Computed values

formula, case, theory, remark, defect correlation energy U_eff [eV]
oxygen interstitial in a-InGaZnO4, "at a site where it rests at charge 0 as a peroxide ion, with O bonded to Ga at 1.96 Å, Zn at 2.07 Å, In at 2.38 Å, and O bonded to Ga at 2.05 Å, Ga at 2.12 Å, In at 2.38 Å", HSE06, "a learned potential made the glass; not checked against measurements, and a related check on crystals missed; a single hole may be bound too weakly; one site in one model; includes a lasting rearrangement of the glass", -0.87